With r2SCAN meta-GGA, we obtain for the (115) surface of orthorhombic AuNb₄ (Fmmm) a surface energy of 2.05 J/m².

With r²SCAN+rVV10, we obtain for orthorhombic MgY₂Te (Cmcm) a formation energy of -0.79 eV per atom.

Calculations on the (010) surface of monoclinic V₄Mg₂O₉ (Cc) with r²SCAN+U yield an adsorption energy of H on an anion of -0.75 eV.

Calculations on orthorhombic Y₂₀Si₁₁Bi (Amm2) with r2SCAN meta-GGA yield a volume of 25.1 Å³ per atom.

With r2SCAN meta-GGA, we obtain for monoclinic Hf₃As (C2/c) an energy of the cheapest swap of two unlike atoms of 3.08 eV.

Calculations on the (01-18) surface of rhombohedral Ga₂Ta₅C₃ (R-3m) with r2SCAN meta-GGA yield a work function of 3.87 eV.

With HSE06 hybrid DFT, we obtain for tetragonal Ga₂SiTe (I-42d) a calculated least direct gap of 1.63 eV and a calculated band gap with spin-orbit coupling of 1.26 eV.

Calculations on monoclinic Mg₃SeS₂ (Cc) with HSE06 hybrid DFT yield a calculated least direct gap of 4.12 eV and a calculated band gap with spin-orbit coupling of 4.06 eV.

Calculations on orthorhombic GaMg₂CuS₄ (Pmn2₁) with r²SCAN+U, scaled to measurement (remark: relaxed in a mixed state, so perhaps too high) yield an energy of Mn²⁺'s emission from r2SCAN+U of 2.31 eV.

Calculations on tetragonal AuPt (P4/nmm) with r2SCAN meta-GGA yield a density of 19.90 g/cm³, an energy above competing phases of 31 meV/atom, a cohesive energy of 4.52 eV/atom and a states at Fermi level of 0.84 per eV per atom.

With r2SCAN meta-GGA, we obtain for Dy4Se7 (Pban) a formation energy of -1.94 eV per atom.

Calculations on orthorhombic Ca₂Ge with r²SCANh yield a calculated least direct gap of 0.97 eV, a calculated band gap with spin-orbit coupling of 0.96 eV, a density of 3.04 g/cm³ and an energy above competing phases of 5 meV/atom.